Computed values

[r²SCAN+rVV10//rev-vdW-DF2] surface reaction Al(CH₃)₃F_ads → Al(CH₃)₃_ads + F_ads on RhAl(110), Al/Rh termination (remark: this method puts whole depositions too far uphill): surface reaction energy ΔE, each adsorbate in its own cell = 0.16 eV
[rev-vdW-DF2//r²SCAN+rVV10] clean (0001) surface of ruthenium, reaction CoCp(CO)2 → Co(C5H5)(CO)* + CO* (CoCp(CO)2 = dicarbonyl(cyclopentadienyl)cobalt) at a full inhibitor layer of bis(dimethylamino)dimethylsilane (bound by SiMe2(NMe2)2 → SiC6H17N2* + ½ H2; 1.9 per nm²), 1.57 nm² supercell (remark: not checked against measurements; the inhibitors move aside, over an unknown barrier): reaction energy from the separated reactants to the adsorbed products = -2.31 eV
[RPBE//rev-vdW-DF2] dissociation of adsorbed CCCC into 2 adsorbed C2 on Mo(110) (remark: not checked against measurements): surface reaction energy ΔE, each adsorbate in its own cell = -0.98 eV
[rev-vdW-DF2] CHC(C)CHCHC* dissociation to CHCHC* + CHCC* on NiSi₂(111)-Si (remark: not checked against measurements; the surface itself rearranges): surface reaction energy ΔE, each adsorbate in its own cell = 0.58 eV